Simulation summary

crystal  symmetry  case  method  average volume per atom [Å³/atom]
NiPtPd4Au2  I4/mmm  -  r2SCAN+rVV10  15.0
La3CdO4  Pm-3m  -  DFT (PBEsol)  16.3
Al2Sc2YN5  R3m, rhombohedral  under biaxial strain of -1% in the (0001) plane  SevenNet-0 (machine-learned potential)  10.8
Pd2Co  C2/m, monoclinic  (010)-layered antiferromagnetic order  r2SCAN meta-GGA  14.0
SbAsTe3  C2/m, monoclinic  -  rev-vdW-DF2  30.9
CuCsF6  R-3, rhombohedral  under biaxial strain of +0.5% in the (10-10) plane  r2SCAN meta-GGA  16.5
ZnAgTe2  I-42d, tetragonal  -  r2SCAN meta-GGA  29.7
PdPt2Ni2Ru  P4/mmm, tetragonal  -  DFT (PBEsol)  13.2